{"compound": "Ag2TiTeO6", "space_group": "R3", "method": "DFT-r2SCAN", "remark": "signs depend on the cell's orientation", "second-harmonic coefficient (d33) [pm/V]": -6.72, "second-harmonic coefficient (d31) [pm/V]": -4.16, "second-harmonic coefficient (d11) [pm/V]": -2.70, "second-harmonic coefficient (d22) [pm/V]": 2.09}
{"compound": "CaNiO3", "space_group": "P63mc", "method": "r2SCAN+U+SOC", "undoped Seebeck coefficient (a, 900 K) [μV/K]": 576, "undoped Seebeck coefficient (c, 900 K) [μV/K]": 14}
{"compound": "kesterite Cu2ZnSiSe4", "method": "r2SCAN+SOC", "remark": "The undoped crystal's own electrons and holes change the coefficient by 10 μV/K or more up to 10¹⁸ per cm³ at 900 K, and the second set's often at heavier doping and lower temperature too. Those values hang on the gap, and on giving electrons and holes the same relaxation time. r2SCAN usually makes a gap too narrow. HSE06 gives these bands a gap of 1.87 eV", "undoped Seebeck coefficient (a, 600 K) [μV/K]": -679, "undoped Seebeck coefficient (a, 900 K) [μV/K]": -453, "undoped Seebeck coefficient (c, 600 K) [μV/K]": -630, "undoped Seebeck coefficient (c, 900 K) [μV/K]": -420}
{"compound": "Ba2SiS4", "space_group": "P21/m", "method": "r2SCAN+rVV10", "mean phonon frequency (Ba) [cm-1]": 84, "mean phonon frequency (Si) [cm-1]": 399, "mean phonon frequency (S) [cm-1]": 227}
{"compound": "Zr3Ni4Bi2Sb2", "space_group": "I-42m", "system": "holes", "method": "HSE06+SOC", "Seebeck coefficient at 600 K (doping 1e+18 per cm³) [μV/K]": 496, "Seebeck coefficient at 600 K (doping 1e+19 per cm³) [μV/K]": 402, "Seebeck coefficient at 600 K (doping 1e+20 per cm³) [μV/K]": 209, "Seebeck coefficient at 600 K (doping 1e+21 per cm³) [μV/K]": 76}
{"compound": "CuBS2", "space_group": "P21", "method": "DFT-r2SCAN", "highest phonon frequency [cm-1]": 902, "highest longitudinal phonon frequency at gamma [cm-1]": 902, "mean phonon frequency [cm-1]": 327, "Debye temperature of the mean phonon frequency [K]": 628, "widest phonon gap [cm-1]": 247, "zero point energy [meV/atom]": 60.8}
{"compound": "TaS3", "space_group": "P21/m", "system": "at 300 K", "method": "r2SCAN+rVV10", "median free path (heat carriers) [nm]": 110, "median speed (heat carriers) [km/s]": 2.6, "median lifetime (heat carriers) [ps]": 36}
{"compound": "α-As2Se3", "method": "r2SCAN+SOC", "undoped Seebeck coefficient with scattering by density of states (900 K) [μV/K]": 215}
{"compound": "Sr4CoTaO8", "space_group": "Cmmm", "system": "at 300 K", "method": "r2SCAN+U", "frequency below which heat is carried (50%) [cm-1]": 66, "frequency below which heat is carried (90%) [cm-1]": 261}
{"compound": "CaAs2S4", "space_group": "P1", "method": "r2SCAN+rVV10 and r2SCAN", "remark": "signs depend on the cell's orientation", "piezoelectric strain coefficient (d11) [pC/N]": 4.3, "piezoelectric strain coefficient (d12) [pC/N]": 0.1, "piezoelectric strain coefficient (d13) [pC/N]": -0.5, "piezoelectric strain coefficient (d14) [pC/N]": 14.9, "piezoelectric strain coefficient (d15) [pC/N]": 6.4, "piezoelectric strain coefficient (d16) [pC/N]": -16.2}
{"compound": "half-Heusler ZrCoSb", "space_group": "F-43m", "system": "at 300 K", "method": "DFT-r2SCAN", "cubic forces at classical thermal displacements percent of harmonic": 12, "four phonon percent of heat carrying phonons scattering": 5, "tunnelling percent of conductivity": 0.00}
{"compound": "Ba3Y(BO3)3", "space_group": "R-3", "system": "electrons", "method": "HSE06+SOC", "Seebeck coefficient at 900 K (doping 1e+18 per cm³) [μV/K]": -732, "Seebeck coefficient at 900 K (doping 1e+19 per cm³) [μV/K]": -534, "Seebeck coefficient at 900 K (doping 1e+20 per cm³) [μV/K]": -338, "Seebeck coefficient at 900 K (doping 1e+21 per cm³) [μV/K]": -153}
{"compound": "RhGeTe3", "space_group": "R-3", "system": "at 300 K", "method": "r2SCAN+rVV10", "median speed (heat carriers along the best direction) [km/s]": 1.9, "median lifetime (heat carriers along the best direction) [ps]": 74}
{"compound": "NbPSe", "space_group": "Immm", "method": "DFT-r2SCAN", "plasma energy [eV]": 3.0, "root mean square Fermi speed [×10⁶ m/s]": 0.42, "coupling weighted logarithmic mean phonon energy [meV]": 24, "coupling weighted root mean square phonon energy [meV]": 28, "lambda times mean square phonon energy [meV²]": 330, "phonon energy below which half of lambda lies [meV]": 24}
{"compound": "A15 Mo3Os", "method": "PBEsol+SOC", "resistivity rise at 300 K [% per K]": 0.36, "resistivity at 77 K [μΩ cm]": 13, "resistivity of 8nm wire along best of three axes at 300 K [μΩ cm]": 81, "current weighted mean free path at 300 K [nm]": 1.3, "Drude lifetime at 300 K [fs]": 3.0, "electronic thermal conductivity by Wiedemann Franz at 300 K [W/(m K)]": 9.8}
{"compound": "SrCa6O(PO4)4", "space_group": "R-3m", "system": "holes", "method": "r2SCAN+SOC", "remark": "The holes are so heavy that they may hop rather than move in bands, which the calculation assumes", "Seebeck coefficient at 600 K (doping 1e+18 per cm³) [μV/K]": 815, "Seebeck coefficient at 600 K (doping 1e+19 per cm³) [μV/K]": 617, "Seebeck coefficient at 600 K (doping 1e+20 per cm³) [μV/K]": 418, "Seebeck coefficient at 600 K (doping 1e+21 per cm³) [μV/K]": 212}
{"compound": "cubic antiperovskite Ba3SnO", "system": "electrons", "method": "HSE06+SOC", "Seebeck coefficient at 900 K (doping 1e+18 per cm³) [μV/K]": 26, "Seebeck coefficient at 900 K (doping 1e+19 per cm³) [μV/K]": 11, "Seebeck coefficient at 900 K (doping 1e+20 per cm³) [μV/K]": -91, "Seebeck coefficient at 900 K (doping 1e+21 per cm³) [μV/K]": -94}
{"compound": "Al2HfO5", "space_group": "Cmcm", "method": "DFT-r2SCAN", "volume [Å³ per atom]": 11.0}
{"compound": "La2SnS5", "space_group": "Pbam", "system": "at 600 K", "method": "DFT-r2SCAN", "lattice thermal conductivity (a) [W/(m K)]": 0.81, "lattice thermal conductivity (b) [W/(m K)]": 0.96, "lattice thermal conductivity (c) [W/(m K)]": 1.7}
{"compound": "Rb3GaO3", "space_group": "C2/m", "method": "DFT-r2SCAN", "remark": "without LO-TO splitting", "highest zone-center phonon frequency [cm⁻¹]": 632}
{"compound": "BaInVF6", "space_group": "P3m1", "method": "r2SCAN+U", "switching barrier upper bound [meV/atom]": 271}
{"compound": "Sc2TiO5", "space_group": "Cmcm", "method": "DFT-r2SCAN", "nearest neighbours (Ti–O) [Å]": 1.86, "nearest neighbours (Sc–O) [Å]": 2.04}
{"compound": "Sr2Cu2S3", "space_group": "C2/m", "system": "holes", "method": "HSE06+SOC", "Seebeck coefficient at 300 K (doping 1e+18 per cm³) [μV/K]": 498, "Seebeck coefficient at 300 K (doping 1e+19 per cm³) [μV/K]": 306, "Seebeck coefficient at 300 K (doping 1e+20 per cm³) [μV/K]": 160, "Seebeck coefficient at 300 K (doping 1e+21 per cm³) [μV/K]": 82}
{"compound": "CaCN2", "space_group": "R-3m", "system": "at 300 K", "method": "DFT-r2SCAN", "median free path (heat carriers) [nm]": 24, "median speed (heat carriers) [km/s]": 4.0, "median lifetime (heat carriers) [ps]": 5.6}